We ran r2SCAN on the (001) surface plane of Ca2Sc3HfO8 [Pmn2_1] and found that its surface energy is 1.1 J m-2.
We ran r2SCAN on the (110) surface plane of Ba3PbZrO7 [I4mm] and found that its surface energy is 1.0 J m-2.
When the (201) surface plane of Ni2ZnGe3 [C222_1] (no spin) is calculated with r2SCAN, the surface energy is 1.2 J m-2.
We ran r²SCAN+rVV10 on the (211) surface of RaTiO3 [P4mm] and found that its surface energy is 1.1 J m-2.
We ran r2SCAN on the (001) surface plane of Mg2PdTe2 [I-42d] and found that its surface energy is 0.5 J m-2.
We ran r2SCAN on the (001) surface plane of Rb6Cu3MnTa2Se4S8 [Fddd] and found that its surface energy is 0.1 J m-2.
We ran r²SCAN+rVV10 on the (01-18) surface of CdAlSbSe [R3m] and found that its surface energy is 0.6 J m-2.
We ran r²SCAN+rVV10 on the (11-20) surface plane of TeS [P3_221] and found that its surface energy is 0.2 J m-2.
We ran PBEsol on the (301) surface plane of RbIn31 [I4/mmm] and found that its surface energy is 0.4 J m-2.
When the (10-12) surface plane of GaAlSe3 [P31c] is calculated with r²SCAN+rVV10 (remark: perhaps lowered by a distortion), the surface energy is 0.6 J m-2.
When the (30-2) surface plane of Co2OsGe2As4 [P2_1/c] (no spin) is calculated with r2SCAN, the surface energy is 1.3 J m-2.
We ran r²SCAN+rVV10 on the (011) surface plane of Ag2ZnSiSe4 [Pc] and found that its surface energy is 0.4 J m-2.